Calculated properties

When F6 In1 Sb1 V1 (P3, no. 143) is calculated with GGA-PBEsol, the net moment is 0.33 μB per atom.

We ran HSE on Fe4 Ru1 Ta1 (F-43m, no. 216) and found that its net moment is 2.11 μB per atom.

We ran BLYP on Cr1 Ir1 Zr2 (Cmmm, no. 65) and found that its net moment is 0.22 μB per atom.

When Cs1 F6 Os1 (R-3, no. 148) (uniaxial [1-100] strain of +3%) is calculated with GAM (remark: doubtful), the net moment is 0.38 μB per atom.

We ran DFT-LDA on Heusler CeAu2In and found that its net moment is 0.08 μB per atom.

When hexagonal InFeO3 (P63/mmc) (at 3 GPa) is calculated with LDA (VWN) (remark: not the ground state), the net moment is 0.55 μB per atom.

When MnNi2Al (Fm-3m) is calculated with vdW-DF2, the net moment is 1.00 μB per atom.

When CaCoSn (P4/nmm) is calculated with r²SCAN, the net moment is 0.55 μB per atom.

When Ag1 Fe2 Ni3 (P4/mmm, no. 123) is calculated with DFT-LDA, the net moment is 1.13 μB per atom.

We ran PBEsol+SOC on Ir1 Mn1 (Cmmm, no. 65) (remark: not the ground state) and found that its net moment is 0.68 μB per atom.

We ran PBEsol+SOC on Gd3 O1 Sc1 (Pm-3m, no. 221) (remark: not the ground state) and found that its net moment is 4.29 μB per atom.

We ran rVV10+SOC on Hf2 S3 Te3 V1 (P3m1, no. 156) and found that its net moment is 0.14 μB per atom.

When Co1 Pt8 (I4/mmm, no. 139) is calculated with HISS, the net moment is 0.70 μB per atom.

We ran DFT-LDA on NbCo2 (Immm) and found that its net moment is 0.39 μB per atom.

We ran r²SCAN on MnPt5 (Cmmm) and found that its net moment is 0.87 μB per atom.

When Fe3PtNi2 (P3m1) is calculated with DFT-LDA, the net moment is 1.56 μB per atom.